compound & symmetry & system & functional & remark & A(¹¹B) principal value (smallest in magnitude) [MHz] & intermediate-magnitude principal value of the ¹¹B hyperfine tensor [MHz] & largest-magnitude principal value of the ¹¹B hyperfine tensor [MHz] & core contribution to A_iso(¹¹B) [MHz] \\
\hline
4H-silicon carbide & - & (B_{C}–V_{C}) defect complex, 4H polytype, charge 0, spin 1/2, on the quasi-cubic site of C and the quasi-cubic site of C, about C1 symmetry, nucleus: B with 4 Si at 1.92 to 1.96 Å, part of the defect, 3.53 Å from the atom with the most spin & hybrid DFT (HSE06) & in a test radical the isotropic part was over 25% off the all-electron value & -0.45 & -2.73 & -2.87 & -0.45 \\
quartz (silica) & P3221 & (B_{Si}–N_{O}) defect complex, charge +1, spin 1/2, about C1 symmetry, nucleus: B with 2 O at 1.32 to 1.33 Å and 1 N at 1.54 Å, part of the defect, 1.54 Å from the atom with the most spin & hybrid DFT (HSE06) & in a test radical the isotropic part was over 25% off the all-electron value & -15.5 & -22.8 & -24.8 & 1.29 \\
c-boron nitride & - & (V_{B}–V_{N}) defect complex, charge +2, spin 1, about C3v symmetry, nucleus: B with 4 N at 1.56 to 1.57 Å, 2.9 Å from the atom with the most spin, mean of 3 alike & hybrid DFT (HSE06) & in a test radical the isotropic part was over 25% off the all-electron value & -0.24 & -1.30 & -1.49 & 0.11 \\
β-silicon nitride & - & (B_{Si}–V_{N}) defect complex, charge +1, spin 1/2, on the N site with 3 Si at a mean 1.73 Å, about Cs symmetry, nucleus: B with 3 N at 1.47 to 1.50 Å, part of the defect, 3.67 Å from the atom with the most spin & hybrid DFT (HSE06) & this charge is never the stable one; in a test radical the isotropic part was over 25% off the all-electron value & -0.51 & -0.74 & 1.20 & 0.13 \\
zinc-blende SiGe & - & (B_{Si}–V_{Si}) defect complex, an ordered alloy, charge 0, spin 1/2, about Cs symmetry, nucleus: B with 4 Ge at 2.07 to 2.18 Å, part of the defect, 6.01 Å from the atom with the most spin & hybrid DFT (HSE06) & in a test radical the isotropic part was over 25% off the all-electron value & 0.32 & 0.47 & 1.89 & -0.59 \\
aluminum nitride & - & B_{Al} defect, charge +1, spin 1/2, about Cs symmetry, nucleus: B with 3 N at 1.53 Å, part of the defect, 2.7 Å from the atom with the most spin & hybrid DFT (HSE06) & in a test radical the isotropic part was over 25% off the all-electron value & -1.06 & -1.08 & 1.20 & 0.92 \\